Q: What does G0W0 from r2SCAN (with r2SCAN's spin-orbit coupling added) give for CaSnF₄ in P4/mmm?
A: The minimum vertical band gap from one-shot GW with spin-orbit coupling is 6.53 eV and the calculated G₀W₀+SOC gap difference E_g(direct) − E_g(fundamental) is 0.68 eV.

Task: estimate the G0W0 from r2SCAN (with r2SCAN's spin-orbit coupling added) result for Ba₃Ta₂O₈ in R3̄m.
Answer: minimum vertical band gap from one-shot GW with spin-orbit coupling 6.80 eV and calculated G₀W₀+SOC gap difference E_g(direct) − E_g(fundamental) 0.08 eV

Task: estimate the G0W0 from r2SCAN (with r2SCAN's spin-orbit coupling added) result for ordered Mg₀.₅Hg₀.₅SnP₂ in I4̄.
Answer: minimum vertical band gap from one-shot GW with spin-orbit coupling 1.30 eV and calculated G₀W₀+SOC gap difference E_g(direct) − E_g(fundamental) 0.00 eV